Calculations on an In atom (neighbours O at 2.03, 2.04, 2.07 and 2.25 Å; nearest metal Ga at 3.25 Å) in low-density amorphous InGaZnO4 (4.75 g/cm³) (defect-free quenched configuration #3) with r²SCAN (remark: not checked against measurements; a learned potential made the glass) yield an In 1s binding energy shift in the initial-state approximation, relative to the In mean in the pristine film of 0.42 eV.